At the DFT (r2SCAN) level, Hf2ZrCo in Cmcm shows a worst-axis ρ_0λ of 33.5 ×10⁻¹⁶ Ω m².
At the r²SCAN+rVV10 level, TiSbSe4 in C2/m shows a worst-axis ρ_0λ of 93.0 ×10⁻¹⁶ Ω m².
According to DFT (r2SCAN), Hf3Fe5P4 in Pm has a worst-axis ρ_0λ of 134 ×10⁻¹⁶ Ω m².
At the DFT (r2SCAN) level, the Cu-Au-Al compound Cu3Au7Al2 in P-1 shows a worst-axis ρ_0λ of 20.3 ×10⁻¹⁶ Ω m².
At the DFT (r2SCAN) level, the In-Ga-Sn compound In5GaSn2 in Pbam shows a worst-axis ρ_0λ of 11.8 ×10⁻¹⁶ Ω m².
At the DFT (r2SCAN) level, the Ti-Cu-Ga compound Ti2Cu3Ga3 in Pmmm shows a worst-axis ρ_0λ of 14.3 ×10⁻¹⁶ Ω m².
According to DFT (r2SCAN), Mn2Ni3Rh3 in Pmmm has a worst-axis ρ_0λ of 36.8 ×10⁻¹⁶ Ω m².
At the DFT (r2SCAN) level, the Sc-Zr-Ni compound Sc2ZrNi2 in P4/mbm shows a worst-axis ρ_0λ of 17.2 ×10⁻¹⁶ Ω m².